Computed values

According to r2SCAN + spin-orbit coupling, electrons in the conduction band of strontium calcium aluminum arsenide (Sr₂CaAl₂As₄) [C2/m] (remark: The undoped crystal's own electrons and holes change the coefficient by 10 μV/K or more up to 10¹⁸ per cm³ at 600 K and up to 10¹⁹ at 900 K, and the second set's often at heavier doping and lower temperature too. Those values hang on the gap, and on giving electrons and holes the same relaxation time. r2SCAN usually makes a gap too narrow. HSE06 gives these bands a gap of 0.78 eV) has a S at carrier concentration 1e+18 cm⁻³ and T = 300 K of -397 μV K⁻¹, a S at carrier concentration 1e+19 cm⁻³ and T = 300 K of -209 μV K⁻¹, a S at carrier concentration 1e+20 cm⁻³ and T = 300 K of -74 μV K⁻¹ and a S at carrier concentration 1e+21 cm⁻³ and T = 300 K of -21 μV K⁻¹.
At the HSE06 + spin-orbit coupling level, p-type transport in tin diselenide [Fd-3m] shows a S at carrier concentration 1e+18 cm⁻³ and T = 300 K of 715 μV K⁻¹, a S at carrier concentration 1e+19 cm⁻³ and T = 300 K of 517 μV K⁻¹, a S at carrier concentration 1e+20 cm⁻³ and T = 300 K of 320 μV K⁻¹ and a S at carrier concentration 1e+21 cm⁻³ and T = 300 K of 126 μV K⁻¹.
According to HSE06 + spin-orbit coupling, p-type transport in CaAs₂O₆ [P-31m] (remark: The holes are so heavy that they may hop rather than move in bands, which the calculation assumes) has a S at carrier concentration 1e+18 cm⁻³ and T = 300 K of 817 μV K⁻¹, a S at carrier concentration 1e+19 cm⁻³ and T = 300 K of 618 μV K⁻¹, a S at carrier concentration 1e+20 cm⁻³ and T = 300 K of 420 μV K⁻¹ and a S at carrier concentration 1e+21 cm⁻³ and T = 300 K of 225 μV K⁻¹.
According to r2SCAN + spin-orbit coupling, p-type transport in tricadmium silicate [P4/nmm] has a S at carrier concentration 1e+18 cm⁻³ and T = 300 K of 680 μV K⁻¹, a S at carrier concentration 1e+19 cm⁻³ and T = 300 K of 483 μV K⁻¹, a S at carrier concentration 1e+20 cm⁻³ and T = 300 K of 295 μV K⁻¹ and a S at carrier concentration 1e+21 cm⁻³ and T = 300 K of 144 μV K⁻¹.
At the r2SCAN + spin-orbit coupling level, electrons in the conduction band of Sc₂P₃N₇ [P-42₁m] shows a S at carrier concentration 1e+18 cm⁻³ and T = 300 K of -522 μV K⁻¹, a S at carrier concentration 1e+19 cm⁻³ and T = 300 K of -325 μV K⁻¹, a S at carrier concentration 1e+20 cm⁻³ and T = 300 K of -146 μV K⁻¹ and a S at carrier concentration 1e+21 cm⁻³ and T = 300 K of -36 μV K⁻¹.
At the r2SCAN + spin-orbit coupling level, p-type transport in CuAlSeS [Cc] shows a S at carrier concentration 1e+18 cm⁻³ and T = 300 K of 511 μV K⁻¹, a S at carrier concentration 1e+19 cm⁻³ and T = 300 K of 317 μV K⁻¹, a S at carrier concentration 1e+20 cm⁻³ and T = 300 K of 151 μV K⁻¹ and a S at carrier concentration 1e+21 cm⁻³ and T = 300 K of 72 μV K⁻¹.
According to r2SCAN + spin-orbit coupling, p-type transport in Ag₂ZnSnTeS₃ [Cm] (remark: The undoped crystal's own electrons and holes change the coefficient by 10 μV/K or more up to 10¹⁹ per cm³ at 600 K and up to 10²⁰ at 900 K, and the second set's often at heavier doping and lower temperature too. Those values, of which some even have their sign reversed, hang on the gap, and on giving electrons and holes the same relaxation time. r2SCAN usually makes a gap too narrow. HSE06 gives these bands a gap of 0.89 eV) has a S at carrier concentration 1e+18 cm⁻³ and T = 300 K of 618 μV K⁻¹, a S at carrier concentration 1e+19 cm⁻³ and T = 300 K of 422 μV K⁻¹, a S at carrier concentration 1e+20 cm⁻³ and T = 300 K of 231 μV K⁻¹ and a S at carrier concentration 1e+21 cm⁻³ and T = 300 K of 73 μV K⁻¹.
At the HSE06 + spin-orbit coupling level, p-type transport in monoclinic yttrium oxyhydroxide shows a S at carrier concentration 1e+18 cm⁻³ and T = 300 K of 602 μV K⁻¹, a S at carrier concentration 1e+19 cm⁻³ and T = 300 K of 405 μV K⁻¹, a S at carrier concentration 1e+20 cm⁻³ and T = 300 K of 214 μV K⁻¹ and a S at carrier concentration 1e+21 cm⁻³ and T = 300 K of 57 μV K⁻¹.
According to HSE06 + spin-orbit coupling, p-type transport in sodium palladium hydride (Na₂PdH₂) [I4/mmm] has a S at carrier concentration 1e+18 cm⁻³ and T = 300 K of -31 μV K⁻¹, a S at carrier concentration 1e+19 cm⁻³ and T = 300 K of -31 μV K⁻¹, a S at carrier concentration 1e+20 cm⁻³ and T = 300 K of -27 μV K⁻¹ and a S at carrier concentration 1e+21 cm⁻³ and T = 300 K of 13 μV K⁻¹.
According to r2SCAN + spin-orbit coupling, electrons in the conduction band of C₆H₄CuN₅ [P-1] (remark: The electrons are so heavy that they may hop rather than move in bands, which the calculation assumes) has a S at carrier concentration 1e+18 cm⁻³ and T = 300 K of -719 μV K⁻¹, a S at carrier concentration 1e+19 cm⁻³ and T = 300 K of -521 μV K⁻¹, a S at carrier concentration 1e+20 cm⁻³ and T = 300 K of -323 μV K⁻¹ and a S at carrier concentration 1e+21 cm⁻³ and T = 300 K of -126 μV K⁻¹.
According to HSE06 + spin-orbit coupling, p-type transport in Sr₂CuInO₃S [P4/nmm] has a S at carrier concentration 1e+18 cm⁻³ and T = 300 K of 599 μV K⁻¹, a S at carrier concentration 1e+19 cm⁻³ and T = 300 K of 401 μV K⁻¹, a S at carrier concentration 1e+20 cm⁻³ and T = 300 K of 205 μV K⁻¹ and a S at carrier concentration 1e+21 cm⁻³ and T = 300 K of 41 μV K⁻¹.
According to r2SCAN + spin-orbit coupling, holes in TlPbI3 [Cmcm] has a S at carrier concentration 1e+18 cm⁻³ and T = 300 K of 524 μV K⁻¹, a S at carrier concentration 1e+19 cm⁻³ and T = 300 K of 334 μV K⁻¹, a S at carrier concentration 1e+20 cm⁻³ and T = 300 K of 176 μV K⁻¹ and a S at carrier concentration 1e+21 cm⁻³ and T = 300 K of 51 μV K⁻¹.